Calculated properties

compound & symmetry & method & absolute reflectance anisotropy between polarizations at 633 nm [points] & imaginary part of the interband dielectric function averaged over 800–2500 nm & mean absorption cross section per unit volume of a small sphere in water at wavelengths from 700 to 1350 nm [μm² per μm³] & mean absorption cross section per unit volume of a small sphere in water at wavelengths from 400 to 700 nm [μm² per μm³] \\
\hline
hexagonal NH₄Ga₃F₉ & P6₃mc & r2SCAN & 12 & 5.6 & 52.3 & 2.7 \\